Computed values

Compound; Space group; System; Functional; Remark; Result
cubic Cs6TeSO8F2; F-43m, No. 216; -; r²SCAN; doubtful; hole effective mass (harmonic mean over directions) 4.116 mₑ
orthorhombic Cs2HgClBr3; Immm, No. 71; -; LDA; -; hole effective mass (harmonic mean over directions) 0.633 mₑ
rhombohedral B4PAs2Sb; R3m, No. 160; -; r2SCAN+rVV10; -; hole effective mass (harmonic mean over directions) 0.267 mₑ
monoclinic MgZn2HgSeTe3; Pm, No. 6; -; PBEsol+D3(BJ); doubtful; hole effective mass (harmonic mean over directions) 0.179 mₑ
rhombohedral CsICl6; R-3m, No. 166; -; AM05; -; hole effective mass (harmonic mean over directions) 2.180 mₑ
Ge2ZrF8; C2/m; -; vdW-DF3-opt2; doubtful; hole effective mass (harmonic mean over directions) 1.659 mₑ
rhombohedral In3Ga2As2Sb3; R3m, No. 160; -; HISS; doubtful: the gap is so narrow that the bands may be inverted; hole effective mass (harmonic mean over directions) 0.084 mₑ
monoclinic Sr2PbB3P3O15; C2, No. 5; -; TM; -; hole effective mass (harmonic mean over directions) 1.730 mₑ
CdI2-type calcium diiodide; -; -; rVV10; -; hole effective mass (harmonic mean over directions) 0.614 mₑ
monoclinic tungsten dioxydichloride; Cc, No. 9; two-dimensional crystal, 1 layer; r²SCAN; doubtful; hole effective mass (harmonic mean over directions) 1.588 mₑ
rhombohedral Sn3S4Se2; R3, No. 146; two-dimensional crystal, 2 layers; r2SCAN+D3(BJ); -; hole effective mass (harmonic mean over directions) 0.524 mₑ
monoclinic ordered Hf0.2Zr0.8Se2; C2/m, No. 12; two-dimensional crystal, 1 layer; rVV10; -; hole effective mass (harmonic mean over directions) 0.181 mₑ
tetragonal Cs4CrTe4; I-42m, No. 121; -; r²SCAN; -; "hole effective mass (harmonic mean over directions) 2.815 mₑ; maximum site-projected spin moment 2.710 μB"
monoclinic SnSe5; C2/m, No. 12; -; LDA; doubtful: the gap is so narrow that the bands may be inverted; hole effective mass (harmonic mean over directions) 0.479 mₑ
monoclinic ZnGa2PoTe3; Cm, No. 8; -; v2-sregTM; -; hole effective mass (harmonic mean over directions) 0.258 mₑ
K2SBr3Cl3; Fmm2; -; r²SCAN; doubtful; hole effective mass (harmonic mean over directions) 1.512 mₑ
monoclinic CsRbH2Br2Cl2; C2, No. 5; -; vdW-DF-cx; doubtful; hole effective mass (harmonic mean over directions) 1.394 mₑ
Al3B2P4As; Cm; -; LDA; doubtful; hole effective mass (harmonic mean over directions) 0.417 mₑ
HgGaTeI; P3m1; sheet, 3 layers; mBEEF; -; hole effective mass (harmonic mean over directions) 3.626 mₑ
cubic NH4At; P-43m, No. 215; -; r²SCAN; -; hole effective mass (harmonic mean over directions) 0.785 mₑ
rhombohedral Na4Lu4SeS7; R3m, No. 160; -; PBEsol; -; "hole effective mass (harmonic mean over directions) 0.460 mₑ; mixing energy relative to NaLuSe2 and NaLuS2 in the R-3m structure 3.503 meV atom⁻¹"
brownmillerite C2A; -; -; r²SCAN; doubtful; hole effective mass (harmonic mean over directions) 1.296 mₑ
tetragonal Na2SrCoO4; I-4, No. 82; -; r2SCAN+rVV10; doubtful; hole effective mass (harmonic mean over directions) 3.265 mₑ
monoclinic MgSbSe2Br; C2/m, No. 12; -; r²SCAN; -; hole effective mass (harmonic mean over directions) 1.610 mₑ